DFT results

Within r2SCAN shifted to the HSE06 gap, LiAcOsH6 in P-6m2 is found to have a n(0) of 2.49, a clamped-ion dielectric permittivity ε(∞) of 6.21, a refractive index at 589 nm of 2.65, a birefringence in the long-wavelength limit of 0.158, a 589 nm birefringence of 0.099 and a direct optical absorption onset E_onset at 1 μm⁻¹ of 1.51 eV.
Zn3Al2Te6 in R3 was studied in r2SCAN+rVV10, where its enthalpy of formation equals -0.53 eV/atom.
Zr2Mn3Ni4 in C2/m was studied in DFT (r2SCAN), where its largest local spin moment inside an integration sphere equals 3.11 μ_B.
SrPtGa2 in Cmcm was studied in DFT (r2SCAN), where its CIE 1976 lightness equals 80, its CIELAB a* equals 0.00, its b* (CIELAB color) equals 15 and its C* value in CIELAB color space equals 15.
Mn6FeSnN2 in P4/mmm was studied in DFT (r2SCAN), where its N quadrupolar coupling constant CQ (absolute value) equals 0.030 MHz and its highest pure quadrupole resonance frequency of nitrogen equals 0.023 MHz.
Within r2SCAN shifted to the HSE06 gap, BaHfWN4 in P2_1/m is found to have an index of refraction along b at a wavelength of 589 nm of 2.46, an index of refraction at 589 nm almost perpendicular to the ab-plane of 2.51 and a RI at 589 nm (vibration direction 5° from a) of 2.68.
Zr6AgBi in Fmmm was studied in DFT (r2SCAN), where its minimum zirconium–silver bond distance d_min equals 3.09 Å, its minimum zirconium–bismuth bond distance d_min equals 3.09 Å and its Zr–Zr nearest-neighbor distance equals 3.09 Å.
ordered RhZn2Ge0.5Si0.5 in P-6m2 was studied in DFT (r2SCAN), where its main component Vzz of the EFG tensor at Ge equals 19.9 ×10²¹ V/m², its η of the EFG at Ge equals 0.00, its Ge quadrupolar coupling constant CQ (absolute value) equals 94.4 MHz, its highest pure quadrupole resonance frequency of germanium equals 15.7 MHz, its main component Vzz of the EFG tensor at Si equals 7.57 ×10²¹ V/m² and its η of the EFG at Si equals 0.00.